- Ca2NiN2 in I4/mmm: r2SCAN meta-GGA net spin moment 0.0 μB/atom